Compound, Space group, Case, Theory, Remark, Result
defect stannite ZnGa2Se4, I-42m, -, PBE, -, hole mass (harmonic mean over directions) 0.277 m_e
CdSSe4, Pmn21, -0.8% uniaxial strain along [100], LDA, -, hole mass (harmonic mean over directions) 0.414 m_e
ordered Sn₀.₅Ge₀.₅O₂, No. 31, [001]–[100] shear strain: +1.12%, PBE, doubtful: the differences between the cells may be largely numerical noise or rounding, hole mass (harmonic mean over directions) 1.517 m_e
GaIn₂BiO₆, No. 146, -, PBE, -, hole mass (harmonic mean over directions) 2.135 m_e; shear modulus (Hill average) 50.24 GPa; Young's modulus (Hill average) 133.5 GPa; elastic constant C11 233.0 GPa; elastic constant C12 125.8 GPa
ordered Sn₀.₁₂₅Si₀.₈₇₅C, No. 8, [001]–[010] shear strain: +4.5%, LAK, -, hole mass (harmonic mean over directions) 0.724 m_e
Al₂LuLaO₆, No. 51, -, PBE+D3(BJ), doubtful, hole mass (harmonic mean over directions) 1.479 m_e
Zr₂N₂O, No. 139, -, r2SCAN, doubtful, hole mass (harmonic mean over directions) 0.670 m_e
ordered Ge₁.₅Sn₁.₅N₄, No. 174, -, r2SCAN, doubtful, hole mass (harmonic mean over directions) 1.739 m_e